Within HSE, NbPt2 [P6/mmm] (at 12 GPa) is found to have a N(E) within ~0.2 eV of EF of 0.896 states/eV per atom and an average band velocity magnitude at EF of 5.615 10⁵ m/s.